Simulation summary

We ran r2SCAN meta-GGA on a (112̄0)-oriented surface of rhombohedral Cd₂Zn₂S₃Se (space group R3m, rhombohedral) (10.0 Å thick) and found that its surface energy σ is 0.42 J m-2.
We ran DFT (PBEsol) on a (101)-oriented surface of tetragonal Mg₂NbPd₃ intermetallic (space group P4/mmm, tetragonal) (11.3 Å thick) and found that its surface energy σ is 1.85 J m-2.
When a (010)-oriented surface of monoclinic Cu₂ZnSiSSe₃ (space group Cm, monoclinic) (7.7 Å thick) is calculated with r2SCAN meta-GGA, the surface energy σ is 0.55 J m-2.
We ran DFT (PBEsol) on a (111)-oriented surface of cubic In₃Sn intermetallic (space group Pm3̄m, cubic) (10.8 Å thick) and found that its surface energy σ is 0.46 J m-2.
We ran MACE-MPA-0 (machine-learned potential) on a (001)-oriented surface of orthorhombic tin(IV) oxide (space group Pnma, orthorhombic) (16.9 Å thick) and found that its surface energy σ is 0.70 J m-2.
We ran DFT (PBEsol) on the (10-10) surface of CoPdSb2 (space group P-3m1) (6.8 Å film) and found that its surface energy σ is 1.07 J m-2.
When a (110)-oriented surface of CsCl-type ScZn (9.3 Å thick) is calculated with r2SCAN meta-GGA, the surface energy σ is 1.48 J m-2.
When a (100)-oriented surface of tetragonal Pb₃Sn₂SeTe₄ (space group I4/mmm, tetragonal) (8.9 Å thick) is calculated with HSE06 hybrid DFT (remark: doubtful: it includes the strain energy of another functional's geometry), the surface energy σ is 0.19 J m-2.
We ran LDA (VWN) on a (110)-oriented surface of tetragonal Au₂AgAl intermetallic (space group P4/mmm, tetragonal) (4.4 Å thick) (remark: doubtful: it includes the strain energy of another functional's geometry) and found that its surface energy σ is 1.21 J m-2.
When a (010)-oriented surface of monoclinic Hf₂CoAu intermetallic (space group P2₁/m, monoclinic) (6.2 Å thick) is calculated with r2SCAN meta-GGA, the surface energy σ is 2.13 J m-2.
When a (112̄0)-oriented surface of hexagonal titanium(II) selenide (space group P6̄m2, hexagonal) (8.4 Å thick) is calculated with r2SCAN-L (remark: doubtful: it includes the strain energy of another functional's geometry), the surface energy σ is 1.17 J m-2.
We ran PET-MAD-S 1.6 (machine-learned potential) on a (010)-oriented surface of orthorhombic Sr₂PtZn intermetallic (space group Amm2, orthorhombic) (8.9 Å thick) and found that its surface energy σ is 0.69 J m-2.
When a (001)-oriented surface of orthorhombic V₂Pd₃ intermetallic (space group Cmcm, orthorhombic) (6.5 Å thick) is calculated with MS-B86bl (remark: doubtful: it includes the strain energy of another functional's geometry), the surface energy σ is 1.53 J m-2.
We ran HSE06 hybrid DFT on a (100)-oriented surface of orthorhombic HfMoN₂ (hafnium molybdenum nitride) (space group Pnma, orthorhombic) (5.4 Å thick) (remark: doubtful: it includes the strain energy of another functional's geometry) and found that its surface energy σ is 2.94 J m-2.
We ran vdW-DF on a (010)-oriented surface of wolframite-type nickel tungsten oxide (5.6 Å thick) (remark: not the ground state; doubtful: it includes the strain energy of another functional's geometry) and found that its surface energy σ is 0.88 J m-2.
When a (100)-oriented surface of orthorhombic TiNbO₄ (titanium niobium oxide) (space group Pmma, orthorhombic) (7.8 Å thick) is calculated with r2SCAN+D3(BJ) (remark: doubtful: it includes the strain energy of another functional's geometry), the surface energy σ is 0.63 J m-2.